When BaPd₂InAl (P4/nmm) is calculated with r2SCAN meta-GGA, the color coordinate L* is 86, the CIELAB a* is -4, the CIE 1976 b* coordinate is 16 and the chroma in the CIE L*a*b* colour space is 17.
We ran r2SCAN meta-GGA on Ti₄WRu₅ (P4/mmm) and found that its Im ε_inter at ħω = 0.5 eV is 45, its Im ε_inter at ħω = 0.75 eV is 35, its Im ε_inter at ħω = 1 eV is 36, its Im ε_inter at ħω = 1.25 eV is 26, its Im ε_inter at ħω = 1.5 eV is 27 and its Im ε_inter at ħω = 2 eV is 33.
We ran HSE06 hybrid DFT on NaMoF6 (C2/m) and found that its calculated min. direct gap is 2.24 eV.
We ran r2SCAN meta-GGA on Ca2CuZn5 (Cmcm) and found that its bulk resistivity times mean free path along the axis where the product is largest is 22.6 ×10⁻¹⁶ Ω m².